DFT results

compound	space group	functional	remark	excess enthalpy over a mechanical mixture of Pnma BaCaSn and Pnma SrCaSn [meV per atom]
Sn2Ca2SrBa	Pmn21	LAK	doubtful: it includes the strain energy of another functional's geometry	4.396